DFT results

Ca₂CdO₃ (P3̄m1, no. 164), in the Ca₂MgO₃ lattice
functional: WC
m_h* (harmonic average over directions): 0.762 m_0

BiOI, freestanding sheet, biaxially strained in plane by +0.75%
functional: r2SCAN
m_h* (harmonic average over directions): 0.510 m_0
elastic strain energy: 0.938 meV per atom
average in-plane stress (tensile positive): 0.914 N/m

YLa₃O₆ (R3̄, no. 148)
functional: PBEsol
remark: doubtful
m_h* (harmonic average over directions): 1.930 m_0

C₆H₁₀F₆N₂Si (P2/c, no. 13), under 8 GPa pressure
functional: rVV10
m_h* (harmonic average over directions): 3.360 m_0